compound & space group & method & remark & intrinsic σ/τ along the most conductive axis at 600 K [×10¹⁸ per Ω m s] & intrinsic σ/τ along the most conductive axis at 900 K [×10¹⁸ per Ω m s] & second-largest eigenvalue of the σ/τ tensor at zero doping and 600 K [×10¹⁸ per Ω m s] & second-largest eigenvalue of the σ/τ tensor at zero doping and 900 K [×10¹⁸ per Ω m s] & undoped electrical conductivity over relaxation time along the third principal axis at 600 K [×10¹⁸ per Ω m s] & undoped electrical conductivity over relaxation time along the third principal axis at 900 K [×10¹⁸ per Ω m s] \\
\hline
monoclinic AgCdAlTe$_{3}$ & Cm, no. 8 & r2SCAN + SOC & The undoped crystal's own electrons and holes change the coefficient by 10 μV/K or more up to 10¹⁸ per cm³ at 900 K, and the second set's often at heavier doping and lower temperature too. Those values hang on the gap, and on giving electrons and holes the same relaxation time. r2SCAN usually makes a gap too narrow. HSE06 gives these bands a gap of 1.22 eV & 0.0012 & 0.044 & 0.00057 & 0.016 & 0.00043 & 0.011 \\